{"formula": "tetragonal rutile SnO2", "case": "In(Sn)–In(Sn), charge 0, spin 1, about Cs symmetry, nucleus: Sn with 6 O at 2.01 to 2.13 Å, 2.13 Å from the atom with the most spin", "xc": "r2SCAN on HSE06 geometries", "net spin on the atom (in its Voronoi cell) [electrons]": -0.008}
{"formula": "hexagonal La2O3", "sg": "P-3m1", "case": "F on O's site next to Si on La's site, charge +1, spin 1/2, on the O site with 6 La at a mean 2.73 Å, about C1 symmetry, nucleus: La with 7 O at 2.40 to 2.86 Å, 3.8 Å from the atom with the most spin", "xc": "r2SCAN on HSE06 geometries", "remark": "this charge is never the stable one; the cell is far too small for this state", "net spin on the atom (in its Voronoi cell) [electrons]": 0.127}
{"formula": "diamond cubic Si", "sg": "Fd-3m", "case": "Bi on Si's site next to interstitial N, charge +1, spin 1/2, about Cs symmetry, nucleus: Si with 4 Si at 2.34 to 2.36 Å, 3.73 Å from the atom with the most spin, mean of 2 alike", "xc": "r2SCAN on HSE06 geometries", "remark": "sensitive to the k-mesh", "net spin on the atom (in its Voronoi cell) [electrons]": 0.027}
{"formula": "beta-Ga2O3", "sg": "C2/m, no. 12", "case": "Ti(Ga)–Ge(Ga), charge +1, spin 1/2, on the Ga site with 4 O at a mean 1.84 Å and the Ga site with 6 O at a mean 2.00 Å, about C1 symmetry, nucleus: Ti with 6 O at 1.96 to 2.13 Å, part of the defect and with the most spin", "xc": "HSE", "net spin on the atom (in its Voronoi cell) [electrons]": 0.903, "net s spin on the atom (in its PAW sphere) [electrons]": 0.006, "net p spin on the atom (in its PAW sphere) [electrons]": 0.007, "net d spin on the atom (in its PAW sphere) [electrons]": 0.874}